1. amorphous HfO2 with 1.7 F per nm² put in place of OH, relative to a starting surface with 6.7 OH per nm², reaction OH(surface) + 1/2 F2(g) → F(surface) + 1/2 O2(g) + 1/2 H2(g), 1.20 nm^2 surface supercell: HSE06//r2SCAN+rVV10 (remark: not checked against measurements; one patch of a glass that a learned potential made) average ΔE of reaction over the coverage range from zero to the present coverage -0.94 eV
2. atom of cobalt in place of silicon at the coincidence boundary between Si-terminated (111) CoSi2 and Ta-terminated (0001) TaN of the WC structure type, antisite on an Si site, 3.0 Å from the interface, 0.86 nm²/antisite, 7:12 matched surface cells, rotated 10.9°, TaN strained by -2.2%/-2.2%: r2SCAN meta-GGA (remark: not checked against measurements; an idealized interface, with no sites tried inside the TaN; the antisite atom relaxes over 1 Å off that site) bulk-to-segregation-site energy difference for the solute, substitutional in bulk CoSi2 as reference (negative = exothermic segregation) 0.02 eV
3. B1-phase AlN with Mg occupying 12.5% and Ti occupying 12.5% of cation sites, zero pressure, one Al36Mg6Ti6N48 SQS: r2SCAN+rVV10 effective coordination number of nitrogen 5.9, average bond length lav of N 2.044 Å
4. WO3 (#14), As in an interstitial position (As_{i}): r2SCAN meta-GGA shortest As–O bond length, q = +3 1.86 Å
5. electron ionization of gaseous Mo(PF3)3 with neutral loss of Mo(PF3)2 to leave PF3⁺ and 2 free electrons: B2GP-PLYP-D3(BJ)//ωB97X-D3(BJ) (remark: not checked against measurements; a ground state's spin is unsure) 0 K thermochemical threshold energy 14.19 eV
6. Ruddlesden-Popper Sr2SnO4, stress-free, space group P42/ncm, the ideal Ruddlesden-Popper cell's axes a ≤ b: DFT (PBEsol) (remark: the same calculation in r2SCAN+rVV10 missed its lab check) soft-mode frequency along the a axis 142 cm-1, frequency of the b-polarised soft phonon 142 cm-1, soft-mode frequency (E ∥ c) 176 cm-1, Δε_soft/ε_ion along a 0.25, soft-mode fraction of the ionic dielectric constant along b 0.25, relative weight of the soft mode in the phonon part of the permittivity (E ∥ c) 0.45
7. amorphous indium gallium zinc oxide with an atomic ratio of In:Ga:Zn = 1:1:2, In atom (neighbours O at 2.10, 2.14, 2.20, 2.26, 2.27 and 2.31 Å; nearest metal Zn at 3.28 Å; 4.74 Å from the defect) at an O vacancy (charge +1; the missing O was bonded to 1 In, 1 Ga and 2 Zn; nearest metals Ga at 1.7 Å, Zn at 2.2 Å, In at 2.4 Å, Zn at 2.9 Å and Ga at 3.2 Å): r2SCAN meta-GGA (remark: a learned potential made the glass; this form is never the stable one in HSE06) s-projected atomic spin population (PAW sphere) 0.002 electrons, l = 1 projected spin population in the atom's PAW augmentation sphere 0.002 electrons, d spin density integrated over the atom's PAW sphere 0.001 electrons
8. CH3C(CH2)CH3(ads) on Cu(111): detailed balance with unit sticking on rev-vdW-DF2 (remark: this method missed its lab check on binding energies) desorption rate constant at 200 °C, log10(k/s⁻¹) 10.9, desorption rate constant at 300 °C, log10(k/s⁻¹) 11.7, desorption rate constant at 400 °C, log10(k/s⁻¹) 12.2
9. zinc- and niobium-codoped wurtzite GaN, with 8.33% and 4.17% of cation sites occupied, respectively, zero pressure, one Ga42Zn4Nb2N48 SQS: r2SCAN+rVV10 (remark: not checked against measurements) thickness coupling coefficient kt² 2.0 %
10. Ar–Zr pair (neutral atoms, isolated), classical trajectories on the repulsive branch of the lowest potential curve found, at the stated c.m. energy: scalar-relativistic MP2 (remark: not checked against measurements) momentum-transport cross section for collisions at 100 eV 4.26 Å², momentum-transport cross section for collisions at 300 eV 2.51 Å², momentum-transport cross section for collisions at 1000 eV 1.24 Å², momentum-transport cross section for collisions at 3000 eV 0.592 Å²
11. NiSi (#62), nitrogen atoms inserted at random interstitial positions, concentration of 6.2 per 100 host sites, no thermal vibrations, isotropic average: PBEsol + Kubo-Greenwood (remark: not checked against measurements; a cell changed shape, which a film might not allow) residual resistivity ρ0 124 μΩ-cm, residual resistivity per unit defect concentration 20 μΩ cm per % of sites
12. ZB GaAs, H–H complex (H_{i}–H_{i}), charge 0, Cs but nearly D2d symmetry, local vibrational mode: the 4th highest of 4, mainly a rattling of the whole H2 molecule: r2SCAN meta-GGA fractional contribution to the mode's kinetic energy from the defect's other hydrogen atom 0.49, proportion of the vibrational mode's kinetic energy carried by one atom of the defect's hydrogen pair 0.49, tilt of the oscillation direction away from ⟨100⟩ for the other H atom of the defect complex 5 degrees
13. Si,C-codoped wurtzite Al0.75Sc0.25N with 4.17% of the cation sites occupied by Si and 4.17% of the anion sites by C, zero pressure, one Al34Sc12Si2C2N46 SQS: HSE06 hybrid DFT (remark: not checked against measurements) unit-cell parameter a 3.223 Å, c-axis lattice constant 4.985 Å
14. AlN(10-10) (clean surface), surface Al atom (bonded to 3 N, and to Cl of the adsorbate; level with the adsorbate-free surface's top heavy atom) beside reacted MoO2Cl2 (split into ClMoO2 (on Al and N) and Cl (on Al)), at a coverage of 1.08/nm²: PBEsol ΔSCF on r2SCAN+rVV10 geometries (remark: its lab check passed, but had no case like this; its calibration, in a metal, may not carry over; other products may be lower) BE(Al 2p3/2) relative to E_vac of the surface prior to adsorption (single-line experimental calibration) 78.16 eV
15. AlH(CH3)2Cl* → AlH(CH3)Cl* + CH3* on Al-terminated Al3Ta(110): optB88-vdW//rev-vdW-DF2 (remark: the same calculation in rev-vdW-DF2 missed its lab check) activation energy (Ea) relative to the adsorbed reactant state 0.75 eV
16. a free-standing (112) film of 8 cation layers cut from tetragonal (P42/nmc) ZrO2, indexed on a 3.6 × 3.6 × 5.2 Å cell, with 3 × (O added as a peroxide) on each face per 37 Å² cell: r2SCAN+rVV10 (remark: not checked against measurements) cation layer 1–2 spacing (surface layer = 1, avg. of both sides) 1.766 Å, cation layer 2–3 spacing (surface layer = 1, avg. of both sides) 1.823 Å, cation layer 3–4 spacing (surface layer = 1, avg. of both sides) 1.877 Å, cation layer 4–5 spacing (surface layer = 1, avg. of both sides) 1.755 Å
17. wurtzite AlN with Zn on 12.5% of the cation sites and Sn on 12.5% of the cation sites, stress-free, one quasi-random Al36Zn6Sn6N48 cell: r2SCAN+rVV10 volume/cation 22.18 Å3, lattice parameter ratio c/a 1.607, mean dimensionless internal parameter, u 0.3810
18. Rh(CH2CHCH2)(CO)* → Rh(CO)* + CH2CHCH2* on Si-terminated RhSi(011) (MnP type, lattice parameters b < a < c): harmonic transition-state theory on RPBE//rev-vdW-DF2 (remark: only an estimate, as no saddle converged) lg(k_fwd/s⁻¹) at 200 °C 8.9, lg(k_fwd/s⁻¹) at 300 °C 9.6, lg(k_fwd/s⁻¹) at 400 °C 10.1, log10(k_rev/s⁻¹) at 300 °C, per site at unit coverages 11.2
19. non-crystalline Ga-Zn oxide of metal composition Ga:Zn = 2:1, Ga atom (bonded to 4 O at 1.83 to 1.85 Å), no defects, quench #1: r2SCAN with semicore states (remark: such values missed their lab check; a learned potential made the glass) ⁷¹Ga quadrupolar coupling constant C_Q -11.9 MHz
20. gaseous WCl6, name: tungsten hexachloride: ωB97X-D3(BJ) Hirshfeld charge of the tungsten atom 0.57 e, charge on each chlorine atom by Hirshfeld partitioning -0.10 e
21. gas-phase abstraction Ru(CH2CHCHCH2)(PhEt) + H → Ru(cyclo[C(CHCH3)CHCHCHCHCH])(CH2CHCHCH2) + H2, PhEt: ethylbenzene: transition-state theory with Eckart tunneling on PW6B95-D3(BJ)//ωB97X-D3(BJ) (remark: not checked against measurements) log10(k∞/cm³ molecule⁻¹ s⁻¹) at 100 °C -12.3, log10(k∞/cm³ molecule⁻¹ s⁻¹) at 200 °C -12.0, log10(k∞/cm³ molecule⁻¹ s⁻¹) at 300 °C -11.7, log10(k∞/cm³ molecule⁻¹ s⁻¹) at 400 °C -11.5
22. RuAl(001)/PbTiO3(001)/RuAl(001) capacitor (P4mm film, Ru-terminated electrodes) under short-circuit boundary conditions, PbO-terminated film of 17 cation planes, RuAl electrodes (CsCl structure) coherently strained to the film, sharp interfaces, monodomain: RPBE on r2SCAN+rVV10 geometries (remark: the same calculation in r2SCAN+rVV10 missed its lab check; the electrode is strained by up to 8.0%; includes any change in the interface's bonding) change in the interfacial barrier EC − EF on ferroelectric switching (P away from minus toward the electrode) -0.12 eV
23. amorphous In-Ga-Zn oxide (In:Ga:Zn = 3:1:1), Ga atom (bonded to 5 O; 2.96 Å from the defect) at interstitial H (charge -1; as a hydroxyl; nearest metals Zn at 2.3 Å, Zn at 2.5 Å, In at 2.5 Å, In at 2.8 Å and Ga at 3.0 Å): r2SCAN meta-GGA (remark: such values missed their lab check; a learned potential made the glass; metals trap two of the electrons, and in HSE06 such forms are almost never as stable as charge +1; includes a lasting rearrangement of the glass) ⁷¹Ga quadrupolar coupling constant C_Q -15.9 MHz, EFG asymmetry parameter η 0.08
24. alpha-Al2O3 (R-3c), As on O's site, charge +5, As relaxed off the site, like an interstitial beside a vacancy: DFT (PBEsol) (remark: its small supercell probably lowers the symmetry) As–O distance for the 2 nearest O atoms among the neighbors of As and of its initial site 1.73 Å, As–Al distance for the 2 nearest Al atoms among the neighbors of As and of its initial site 2.83 Å, interatomic distance from As to its 3rd nearest Al among the neighbours of As and of its original site 2.95 Å, d(As–Al) for the 4th closest Al atom among the neighbours of As and of its initial site 2.97 Å
25. the gas-phase dissociative electron attachment e⁻ + Mg(NH2)(OiPr) → Mg(OiPr) + NH2⁻: ωB97M-V//ωB97X-D3(BJ) (remark: not checked against measurements) 0 K thermochemical threshold energy 2.95 eV
26. polar orthorhombic (Pca21) ZrO2 with Sc on 6.25% of the cation sites and compensating vacancies on 1.56% of the O sites, (111) film at +3% biaxial strain, one quasi-random Zr30Sc2O63 cell, uniform polarization reversal through the tetragonal structure: HSE06 on r2SCAN+rVV10 geometries (remark: the polar phase is strongly distorted; the tetragonal structure is distorted) computed band-gap energy (at the transition state) 5.2 eV
27. tetragonal P4mm PbTiO3(001) ferroelectric capacitor with V(001) electrodes under short-circuit boundary conditions, 17 cation planes thick, ending in PbO, bcc V strained to fit the film, abrupt single-domain model, planes counted from the interface that the polarization points away from: r2SCAN+rVV10 (remark: not checked against measurements; the electrode is strained by up to 7.9%) plane-resolved DOS at E = EF in cation plane no. 1 0.072 per eV per cation, plane-resolved DOS at E = EF in cation plane no. 2 0.18 per eV per cation, plane-resolved DOS at E = EF in cation plane no. 3 0.0047 per eV per cation, plane-resolved DOS at E = EF in cation plane no. 4 0.049 per eV per cation, plane-resolved DOS at E = EF in cation plane no. 5 0.00076 per eV per cation, plane-resolved DOS at E = EF in cation plane no. 6 0.035 per eV per cation
28. the reaction Ni(Me-amd)* → Ni(CH3NC(CH3)NCH2)* + H* on Al/Ni-terminated NiAl(110), Me-amd: N,N'-dimethylacetamidinate: rev-vdW-DF2 length of the breaking C-H bond in the transition state 1.58 Å, rigid-slab imaginary frequency at the first-order saddle point, given as a positive number 956 cm-1, q_Bader(ads) at the TS -1.26 e, E_ZPE(TS) − E_ZPE(IS) -0.18 eV
29. polar orthorhombic (Pca21) ZrO2 with Sr on 6.25% of the cation sites and compensating vacancies on 3.12% of the O sites, with the dopants filling adjacent cation planes in turn, normal to the polar phase's b axis, stress-free, Zr30Sr2O62 cell, uniform polarization reversal through the tetragonal structure: r2SCAN+rVV10 (remark: not checked against measurements; the tetragonal structure is distorted; the reversed state isn't stable) energy barrier to attain the tetragonal phase 37.3 meV per formula unit
30. the fourth transition state in the aqueous cleavage of the Si-Si bond of Si(NH2)3-SiH3 (a cluster model of silicon-rich nitride) by HF, 3 further explicit waters, etchant at 1 mol/L, associative path; at this point: Si-F forms: ωB97M-V/SMD//B3LYP-D4 bond order (Wiberg) of the Si–Si linkage to the departing fragment 0.89, IAO charge on the central Si atom 1.41 e, IAO charge on the leaving Si 0.31 e, WBI(Si–F, forming) 0.15
31. the gas-phase dissociative ionization e⁻ + InH2(NEt2) → InH(NEt2)⁺ + H + 2 e⁻: ωB97M-V//ωB97X-D3(BJ) (remark: not checked against measurements) 0 K thermochemical threshold energy 9.05 eV
32. one F atom replacing one O atom in amorphous In-Ga-Zn oxide (In:Ga:Zn atomic ratio 3:1:2), site mean, EF set to the CBM, μ values = ½E(F2) and ½E(O2): HSE06 hybrid DFT (remark: a learned potential made the glass; not checked against measurements; some sites trap no further electrons) defect formation energy E^f[X^q] for q = +1 -1.02 eV